According to DFT (PBEsol), the (1 1 0) face of TaAs (I41md) (slab thickness = 6.1 Å) has a surface energy σ of 2.15 J/m².
According to MACE-MPA-0 (machine-learned potential), the (0001) face of A-type Gd2O3 (slab thickness = 5.8 Å) has a surface energy σ of 0.79 J/m².
According to DFT (PBEsol), the (1 0 0) face of ZrTiO4 (Pmn21) (slab thickness = 7.8 Å) has a surface energy σ of 0.49 J/m².
At the RPBE level, the (1 0 0) face of K2PdAs2 (Cmcm) (slab thickness = 13.2 Å) (remark: doubtful: it includes the strain energy of another functional's geometry) shows a surface energy σ of 0.24 J/m².
According to PET-OMAD-S+D3(BJ) (machine-learned potential), the (0 0 1) face of W2MoSi6 (C222) (slab thickness = 13.2 Å) has a surface energy σ of 2.81 J/m².
According to PET-OMat-S (machine-learned potential), the (1 1 0) face of CsCl-type SiCo (slab thickness = 9.8 Å) has a surface energy σ of 0.81 J/m².
According to DFT-LDA, the (0001) face of beta-Ge3N4 (P63/m) (slab thickness = 4.6 Å) (remark: doubtful: it includes the strain energy of another functional's geometry) has a surface energy σ of 2.51 J/m².
According to PW91, the (1 0 0) face of WOS (Cmmm) (slab thickness = 6.9 Å) (remark: doubtful: it includes the strain energy of another functional's geometry) has a surface energy σ of 0.70 J/m².
At the DFT (PBEsol) level, the (010) surface of Ta3CN2 (Cm) (4.4 Å film) shows a surface energy σ of 3.36 J/m².
According to MACE-MPA-0 (machine-learned potential), the (1 0 0) face of tetragonal LaC2 (I4/mmm) (slab thickness = 3.9 Å) has a surface energy σ of 1.09 J/m².
According to SCAN, the (11-20) surface of CuInS2 (P3m1) (5.9 Å film) (remark: doubtful: it includes the strain energy of another functional's geometry) has a surface energy σ of 0.42 J/m².
According to DFT (PBE), the (10-10) face of PbS (P63mc) (slab thickness = 3.6 Å) has a surface energy σ of 0.29 J/m².
At the MACE-MPA-0 (machine-learned potential) level, the (11-20) face of Ga3PAsSb (P3m1) (slab thickness = 6.0 Å) shows a surface energy σ of 0.50 J/m².
According to DFT-LDA, the (0 0 1) face of CrSi (P213) (slab thickness = 9.1 Å) (remark: doubtful) has a surface energy σ of 2.56 J/m².
At the DFT (PBEsol) level, the (11-20) face of Al2AsSb (P3m1) (slab thickness = 8.4 Å) shows a surface energy σ of 0.56 J/m².
At the DFT (PBEsol) level, the (1 0 0) face of Li3AgCl3Br (I4mm) (slab thickness = 10.3 Å) (remark: doubtful: it includes the strain energy of another functional's geometry) shows a surface energy σ of 0.24 J/m².
At the PET-OMAD-S+D3(BJ) (machine-learned potential) level, the (11-20) face of AlN (slab thickness = 9.3 Å) shows a surface energy σ of 2.85 J/m².
According to PBE+D3(BJ), the (0 0 1) face of SnGeO4 (P-421m) (slab thickness = 6.1 Å) (remark: doubtful: it includes the strain energy of another functional's geometry) has a surface energy σ of 1.22 J/m².
At the DFT (PBE) level, the (1 0 0) face of Li2Mg (Cmcm) (slab thickness = 12.2 Å) shows a surface energy σ of 0.60 J/m².
According to r2SCAN meta-GGA, the (0 1 0) face of HfPt2Se5Te (Cm) (slab thickness = 5.6 Å) (remark: doubtful: it includes the strain energy of another functional's geometry) has a surface energy σ of 0.85 J/m².
At the AM05 level, the (11-20) face of SnGe2Se3 (P3m1) (slab thickness = 4.0 Å) (remark: doubtful: it includes the strain energy of another functional's geometry) shows a surface energy σ of 0.18 J/m².
According to r2SCAN+D4, the (0 1 0) face of CsNC (Amm2) (slab thickness = 14.4 Å) has a surface energy σ of 0.19 J/m².
According to PET-OMat-S (machine-learned potential), the (010) surface of B33 ZrNi (Cmcm) (20.0 Å film) has a surface energy σ of 1.29 J/m².
According to DFT (PBEsol), the (0 1 0) face of Hg3S2Se (Cm) (slab thickness = 12.6 Å) has a surface energy σ of 0.20 J/m².